Simulation summary

Calculations on interstitial F at the Σ9 (221)[1-10] symmetric tilt grain boundary in fluorite CoSi2 (one solute atom per 1.27 nm²) with RPBE (remark: not checked against measurements) yield a most negative segregation energy from an interstitial site in bulk CoSi2 (negative if segregation is favoured) of -1.53 eV.

With transition-state theory on rev-vdW-DF2//r2SCAN+rVV10, we obtain for the etch step (*Si)GeCl3 + H2O(g) → *SiH + GeCl3(OH)(g) (H2O breaking the last Ge-Si back bond) on Si(111), with one H on each top Si atom (1.15 nm² cell) (remark: r2SCAN+rVV10 missed its lab check on barriers) a common logarithm of the rate in s⁻¹ per empty site for crossing the barrier from the gas at 1 Torr and 25 °C of -31.0, a common logarithm of the rate in s⁻¹ per empty site for crossing the barrier from the gas at 1 Torr and 250 °C of -16.5, a common logarithm of the rate in s⁻¹ per empty site for crossing the barrier from the gas at 1 Torr and 600 °C of -8.7, a common logarithm of the rate coefficient in s⁻¹ for crossing the barrier from the adsorbed state at 25 °C of -25.6 and a common logarithm of the rate coefficient in s⁻¹ for crossing the barrier from the adsorbed state at 250 °C of -9.9.

Calculations on a free-standing 2.35 nm thick (0001) film of Ru in P63/mmc (11 atomic layers, 300 K, current along [1-100]) with PBEsol + non-self-consistent spin-orbit coupling on rescaled r2SCAN geometries (remark: not checked against measurements) yield a ballistic conductance per unit width for a Fermi level shift of -0.2 eV of 44.0 G₀/nm, a ballistic conductance per unit width for a Fermi level shift of -0.1 eV of 43.7 G₀/nm, a ballistic conductance per unit width for a Fermi level shift of +0.1 eV of 47.1 G₀/nm and a ballistic conductance per unit width for a Fermi level shift of +0.2 eV of 47.7 G₀/nm.

With LAK on r2SCAN geometries, we obtain for an O atom (neighbours Zn at 1.95 Å (which has 4 O), Zn at 1.98 Å (5 O), Zn at 2.03 Å (5 O), Zn at 2.12 Å (4 O); 2.5 Å from the defect) at interstitial H (charge 0; as H on metal; nearest metals Zn at 1.7 Å, Zn at 2.0 Å, Zn at 3.0 Å, Zn at 3.2 Å and In at 3.3 Å) in a-In–Ga–Zn–O with cation ratio In:Ga:Zn = 1:1:4 (remark: a learned potential made the glass; the structure isn't a minimum in HSE06; this form is never the stable one in HSE06) a s-projected atomic spin population (PAW sphere) of 0.005 electrons and an on-site p spin magnetisation within the PAW radius of 0.154 electrons.

With HSE06, we obtain for the V_{N}–Zr_{Al} complex in wurtzite AlN in #186 (most favourable atomic arrangement for each defect charge) (remark: not checked against measurements) a lowest principal elastic dipole moment at charge +1 and E_F = E_v (positive sign: defect expands the lattice) of 3.2 eV, an elastic dipole tensor, middle principal component, q = +1, E_F at VBM, positive if the defect expands the lattice of 6.4 eV and an elastic dipole tensor, max. principal value (q = +1, E_F at VBM, > 0 for expansion) of 11.7 eV.

With PBEsol on r2SCAN+rVV10 geometries, we obtain for (111)-oriented polar orthorhombic Hf0.5Zr0.5O2 (space group Pca2_1) between short-circuited (0001)-oriented ruthenium electrodes (6 cation planes thick, ordered alloy, hcp Ru strained to fit the film, abrupt single-domain model, polarization counted from cubic fluorite, with Si in place of all the outermost cations at its top interface, polarized toward the top interface) (remark: the same calculation in HSE06 missed its lab check; the film became distorted at an interface) an electron Schottky barrier height with polarization pointing away from the interface of 1.59 eV, an electron barrier height for polarization directed toward the interface of 2.01 eV, an E_F − E_V at the interface that the polarisation points away from of 2.32 eV and a hole barrier Φ_h at the interface with positive bound polarization charge of 1.90 eV.

Calculations on a stepped Ta(110) surface with a single Ir adatom at a close-packed step with transition-state theory on RPBE with PBEsol's prefactor (remark: the same calculation in r2SCAN+rVV10 missed its lab check on barriers) yield a step-down hop rate per path at 25 °C of 1.1e-15 s⁻¹, a step-down hop rate per path at 100 °C of 3e-10 s⁻¹, a step-down hop rate per path at 250 °C of 0.00048 s⁻¹ and a step-down hop rate per path at 400 °C of 1.3 s⁻¹.

Calculations on the reaction O-H* + AsH3 → O-AsH2* + H2 on amorphous SiO2 with a methylated surface, used as a model of SiOCH, having 2.8 Si-CH3 and 1.4 OH per square nanometer (lateral cell area: 1.45 nm²) with r2SCAN+rVV10 (remark: one patch of a glass that a learned potential made; the slab may have a lower form) yield a Bader charge on the reacting O atom in the transition state of -1.42 e and a Bader charge on the reacting As atom in the transition state of 1.03 e.